Computed values

When NbSc2B6 [#191] is calculated with PET-MAD-S 1.6 (machine-learned potential), the volume is 9.7 Å³ per atom.

When NpOBr [#129] is calculated with rev-vdW-DF2, the volume is 19.4 Å³ per atom.

We ran rev-vdW-DF2 on Pt2SnSe6 [#162] and found that its volume is 23.9 Å³ per atom.

We ran r2SCAN meta-GGA on Zn3Ag2Au6 [#12] and found that its volume is 16.5 Å³ per atom.